{"formula": "Si₃N₄ with an overlayer of SiO₂", "case": "N atom (bonded to 1 H at 1.03 Å and 3 Si at 1.81 to 2.06 Å; 4.8 Å from the defect's centre; 3.2 Å into the amorphous Si3N4 from the interface) at an N vacancy (charge +1; 5.8 Å into the amorphous Si3N4 from the interface) in a stack", "xc": "DFT-HSE06", "remark": "one small model of the interface; atoms move off their sites", "IAO-derived net atomic charge q(N) in the ground state [e]": -0.90}
{"formula": "Si3N4 on the polar faces of GaN", "case": "N atom (bonded to 1 H at 1.02 Å and 2 Si at 1.77 to 1.80 Å; 1.8 Å into the amorphous Si3N4 from the interface at the N face (000-1) of GaN) in a stack", "xc": "DFT-HSE06", "remark": "one small model of the interface", "IAO-derived net atomic charge q(N) in the ground state [e]": -1.00}
{"formula": "SiO₂/GaN(1-100) interface", "case": "N atom (bonded to 1 Si at 1.79 Å and 3 Ga at 1.96 to 2.00 Å; 0.7 Å into the GaN from the interface) in a stack", "xc": "DFT-HSE06", "remark": "one small model of the interface", "IAO-derived net atomic charge q(N) in the ground state [e]": -0.92}
{"formula": "h-BN on monolayer MoS2", "case": "N atom (bonded to 3 B at 1.44 Å; 1.8 Å into the h-BN from the interface) in a stack", "xc": "HSE06 on HSE06+D3(BJ) geometries", "remark": "one small model of the interface", "IAO-derived net atomic charge q(N) in the ground state [e]": -0.46}